Compound; Space group; System; Method; Remark; ⁹¹Zr quadrupole coupling constant CQ [MHz]
monoclinic zirconium oxide; P2_1/c, monoclinic; (Cl_O + Sc_Zr) complex, charge -1, spin 1/2, on the O site with 3 Zr at a mean 2.09 Å, about C1 symmetry, nucleus: Zr with 7 O at 2.03 to 2.30 Å, 4.0 Å from the atom with the most spin; r²SCAN on HSE06 geometries; not checked against measurements; -27.4